Simulation summary

Ba1 Ca2 La1 Pt1 (P4/mmm, no. 123)
functional: r²SCAN
calculated band gap: 0.00 eV

Be1 F5 Y1 (C2/c, no. 15)
functional: HSE
calculated band gap: 9.84 eV

WPO5 (P212121)
functional: HSE
calculated Eg (direct): 1.13 eV

Ba1 Be2 Cs2 F8 (R-3m, no. 166)
functional: r²SCAN
electron density-of-states effective mass: 0.51 m₀
electron effective density of states (Nc) at 300 K: 9.2e+18 per cm³
energy difference between the first and second conduction bands: 1.11 eV
m*_DOS,h: 42 m₀
effective density of states at the valence band edge at 300 K: 6.8e+21 per cm³
energy spacing of the two uppermost valence bands: 0.00 eV

ordered Hf0.25Ti0.75N (Pm-3m, no. 221)
functional: r²SCAN
average QTAIM charge of Hf: 2.18 e
average QTAIM charge of Ti: 1.79 e
average QTAIM charge of N: -1.89 e

Cl6 Mn1 Ra2 (P2_1/c, no. 14)
functional: r2SCAN+U+rVV10
effective mass of electrons along the crystallographic b axis: 1.9 m₀
electron m* at 5° relative to the a axis: 4.9 m₀
electron effective mass in a direction tilted 5 degrees from the perpendicular to the ab plane: 8.9 m₀

Pt3 Ru1 Si4 U2 (P-4m2, no. 115)
functional: r²SCAN
density of states at the Fermi energy including spin-orbit interaction: 0.37 per eV per atom

CaAu6In (Amm2)
functional: r²SCAN
unscreened Drude ħω_p: 6.31 eV
lowest unscreened intraband plasma energy over electric-field directions: 5.56 eV
localised surface plasmon Q factor (−ε1/ε2) for 633 nm light: 1.9
solar absorptance αs (opaque): 21 %
VLT (10 nm film): 38 %
hyperbolic spectral bandwidth Δ(ħω): 0.00 eV